Computed values

formula & space group & functional & Voigt–Reuss–Hill shear modulus [GPa] & Young's modulus (Voigt–Reuss–Hill average) [GPa] & elastic tensor component C$_{11}$ [GPa] & elastic tensor component C$_{12}$ [GPa] & elastic tensor component C$_{44}$ [GPa] \\
\hline
lithium nitride & Pm$\bar{3}$m & WC & 24.27 & 60.76 & 108.7 & 6.76 & 14.02 \\